Simulation summary

We ran r²SCAN on HSE06 geometries on an Ir dopant on a Zr site in monoclinic ZrO2 (charge +2, spin 3/2, about C1 symmetry, nucleus: O with 1 Ir at 1.94 Å and 3 Zr at 2.29 to 2.67 Å, 1.94 Å from the atom with the most spin) (remark: in a test radical the isotropic part was over 25% off the all-electron value) and found that its isotropic ¹⁷O hyperfine coupling a is -10.7 MHz and its axial ¹⁷O hyperfine coupling b (A∥ = a + 2b) is 6.54 MHz.
We ran r²SCAN with a full core hole on an O atom (neighbours In at 2.07 Å (which has 5 O), In at 2.10 Å (5 O), In at 2.13 Å (5 O); 2.63 Å from the defect) at an O vacancy (charge 0; the missing O was bonded to 3 In and 1 Zn; nearest metals In at 1.6 Å, In at 2.1 Å, In at 2.4 Å, Zn at 2.7 Å and In at 3.7 Å) in amorphous In-Zn mixed oxide with a molar In-to-Zn ratio of 2:1 (broadening of 1 eV, energy axis shifted so the ZnO peak matches experiment) (remark: such values missed their lab check; a learned potential made the glass; it may ionize in a larger cell) and found that its onset of the O K-edge absorption (where the cross-section reaches 0.25 Mb) is 531.28 eV, its centroid of the O K-edge absorption (over 528 to 548 eV) is 538.27 eV, its peak energy of the O K-edge absorption (1st of 3 peaks) is 532.8 eV, its peak energy of the O K-edge absorption (2nd of 3 peaks) is 536.9 eV and its peak energy of the O K-edge absorption (3rd of 3 peaks) is 547.0 eV.
When Be-substituted wurtzite ZnO (25% cation-site substitution) (film orientation (0001), biaxial strain +3%, one Zn36Be12O48 SQS, switching path: uniform, via layered hexagonal) is calculated with r²SCAN+rVV10, the mean travel of the anions relative to the cations is 1.029 Å and the effective charge of an anion over its travel is -2.07 e.
We ran r²SCAN on r²SCAN+rVV10 geometries on a surface O atom (bonded to 2 H and Ga; donating an H bond to O; 0.1 Å below the adsorbate-free surface's top heavy atom) beside reacted acetylacetone (enol) (split into C5H7O2 (on Ga) and H (on O)) on (010)-oriented β-Ga2O3 with a hydroxylated surface (terminal OH: 5.8 × 10¹⁴ cm⁻², bridging OH: 5.8 × 10¹⁴ cm⁻²) (surface coverage 0.73 nm⁻²) (remark: other products may be lower) and found that its Bader charge of O (ground state) is -1.36 e and its Bader charge of O (with the core hole, counting its charge) is -1.00 e.
We ran RPBE//rev-vdW-DF2 on the reaction Br2* → 2 Br* on Mo/Si-terminated tetragonal MoSi2(110) (remark: no saddle, as the path falls straight to the products; a reactant or product has no intact minimum) and found that its energy of the proposed path's top relative to the gas-phase reactant is -1.07 eV.
We ran B2GP-PLYP-D3(BJ)//ωB97X-D3(BJ) on the gas-phase dissociative electron attachment e⁻ + Hf(NMe2)3(O2CH) → Hf(NMe2)3 + O2CH⁻ (remark: not checked against measurements) and found that its thermochemical threshold energy at 0 K is 2.55 eV.
We ran r²SCAN+rVV10//rev-vdW-DF2 on the reaction TiCpCl3* + SiH3* → TiCpCl2* + SiH3Cl* on Si/Ti-terminated Ti5Si3(0001) (remark: the same calculation in rev-vdW-DF2 missed its lab check; run without spin, with rev-vdW-DF2's change with spin added; the program warned about an electronic state) and found that its activation barrier from the separately adsorbed reactants is 2.30 eV.
When an F atom (in ClF, which has no bond to the surface; bonded to Cl) of reacted ClF3 (split into ClF (with no bond to the surface), CH3F (with CH3 from the slab, with no bond to the surface) and F (on Si)) on α-cristobalite SiO2(101) with 4.9 Si-CH3 per nm² (coverage 0.61 per nm²) is calculated with r²SCAN ΔSCF on r²SCAN+rVV10 geometries (remark: not checked against measurements; other products may be lower), the initial-state part of the F 1s shift (relative to F bonded to Cl in gaseous ClF3, a mean over 3 such atoms) is -0.27 eV.
We ran PBEsol on KNbO3 in its perovskite form ((111) film, ε_biax = 0%, Cm, pseudocubic axes ordered a ≤ b ≤ c) (remark: not checked against measurements; functionals give different space groups) and found that its mean polar displacement of Nb along a is 0.093 Å, its mean polar displacement of Nb along b is 0.108 Å and its mean polar displacement of Nb along c is 0.107 Å.
We ran PBEsol ΔSCF on r²SCAN+rVV10 geometries on an N atom (bonded to C and Ta; accepting an H bond from O) of intact adsorbed Ta(NtBu)(NMe2)3 on hydroxylated α-Al2O3(0001) termination with 15.3 μ-OH/nm² (surface coverage 0.73 nm⁻²) (remark: its lab check passed, but had no case like this) and found that its core-level N 1s binding energy (from the vacuum level of the adsorbate-free surface, calibrated to one measured line) is 400.98 eV.
When the reaction N-SiHCl2* + H → N-SiCl2* + H2 (hydrogen abstraction by a radical; following N-H* + SiHCl3 → N-SiHCl2* + HCl; the grafted Si is bonded to one NH of the surface) on β-Si3N4(0001) with 6.0 NH2 and 6.0 NH per nm² (1.50 nm² cell) is calculated with rev-vdW-DF2//r²SCAN+rVV10 (remark: not checked against measurements; no other adsorption site was searched), the adsorption energy before reaction (negative if bound) is -0.12 eV.
We ran rev-vdW-DF2 on Zn_4 adsorbed on 4H-SiC(0001) precovered with 1 ML of H (one atop each topmost Si) (unreacted with the surface) (remark: the same calculation in r2SCAN+rVV10 missed its lab check; a larger cell may hold a lower, longer shape) and found that its energy of the heaped or upright form less the flat-lying form is -0.25 eV.